{"formula": "ScCuTe2", "sg": "P3m1", "xc": "GGA-PBE", "ΔH_f [eV/atom]": -0.8}
{"formula": "Sr₃InFeO₆", "sg": "R3̄c, no. 167", "xc": "PBE+U", "ΔH_f [eV/atom]": -2.6}
{"formula": "SnMoSe₄", "sg": "P6̄m2, no. 187", "xc": "rev-vdW-DF2", "ΔH_f [eV/atom]": -0.3}
{"formula": "InAg₃", "sg": "Fm3̄m, no. 225", "xc": "LDA", "remark": "doubtful: it includes the strain energy of another functional's geometry", "ΔH_f [eV/atom]": 0.0}
{"formula": "HfTi₄NbC₆", "sg": "P3m1, no. 156", "xc": "GGA-PBEsol", "ΔH_f [eV/atom]": -0.9}
{"formula": "SnCd6SeTe6", "sg": "Cm", "xc": "GGA-PBE", "ΔH_f [eV/atom]": -0.3}
{"formula": "SnMgO2", "sg": "Cm", "xc": "PBE+D3(BJ)", "ΔH_f [eV/atom]": -1.9}
{"formula": "Dy17La2Cr4", "sg": "I-42m", "xc": "GGA-PBE", "ΔH_f [eV/atom]": 0.2}